At the HSE06 level, a Hg substitutional on Hf (Hg<sub>Hf</sub>) in monoclinic hafnium oxide (charge -1, spin 1/2, about C1 symmetry, nucleus: Hf with 7 O at 2.05 to 2.26 Å, 2.08 Å from the atom with the most spin) (remark: the isotropic part lacks core polarization) shows a smallest-magnitude principal value of the ¹⁷⁷Hf hyperfine tensor of -13.1 MHz, a principal component of A(¹⁷⁷Hf) with the second-largest magnitude of -16.6 MHz and a principal component of A(¹⁷⁷Hf) with the largest absolute value of -17.1 MHz.